Within r2SCAN+rVV10, melt-quenched amorphous Si₀.₆₅N₀.₁₈C₀.₁₇ (2.502 g/cc) (remark: a learned potential made the glass) is found to have a P of -5.0 GPa.
Within r2SCAN+rVV10, amorphous Si58C19H16O7 at 2.292 g/cm³ (remark: a learned potential made the glass) is found to have a P of -2.0 GPa.
amorphous Si46N34C20 at 2.993 g/cm³ was studied in r2SCAN+rVV10 (remark: a learned potential made the glass), where its P equals -5.0 GPa.
melt-quenched amorphous B–C–N–H (20 at.% B, 12 at.% C, 18 at.% N and 50 at.% H, 2.376 g/cc) was studied in r2SCAN+rVV10 (remark: a learned potential made the glass; the glass is under strong stress), where its P equals 39.0 GPa.
Within r2SCAN+rVV10, amorphous Si60H27N13 at 1.966 g/cm³ (remark: a learned potential made the glass) is found to have a P of -1.4 GPa.
Within r2SCAN+rVV10, melt-quenched amorphous B-H (40 at.% H, balance B, 1.435 g/cc) (remark: a learned potential made the glass) is found to have a P of 2.7 GPa.
Within r2SCAN+rVV10, amorphous C38Si38H24 at 2.109 g/cm³ (remark: a learned potential made the glass) is found to have a P of -5.9 GPa.
melt-quenched amorphous C₅₁H₂₉O₅Si₁₅ (2.197 g/cc) was studied in r2SCAN+rVV10 (remark: a learned potential made the glass), where its P equals 3.5 GPa.
Within r2SCAN+rVV10, melt-quenched amorphous Si–C–N–H (16 at.% Si, 63 at.% C, 7 at.% N and 14 at.% H, 2.438 g/cc) (remark: a learned potential made the glass) is found to have a P of 3.0 GPa.
Within r2SCAN+rVV10, melt-quenched amorphous Si–H (73 at.% Si and 27 at.% H, 2.288 g/cc) (remark: a learned potential made the glass) is found to have a P of 5.5 GPa.
Within r2SCAN+rVV10, amorphous C41Si39N13O7 at 2.547 g/cm³ (remark: a learned potential made the glass) is found to have a P of -4.8 GPa.
melt-quenched amorphous Si–H (55 at.% Si and 45 at.% H, 1.650 g/cc) was studied in r2SCAN+rVV10 (remark: a learned potential made the glass), where its P equals 0.6 GPa.